one-shot HSE06 on r²SCAN+rVV10 orbitals and geometries run on Pca2_1 ZrO2 (111) slab in vacuum (6 cation layers), polar axis c, with 1 × (OH⁻ added on the positive face and H⁺ added on the negative face), doped with 1 Ge for Zr per 46 Å² cell, dopants in the middle layers (remark: not checked against measurements) finished: E_sol (from rutile GeO2, releasing m-ZrO2) = 1.080 eV per Ge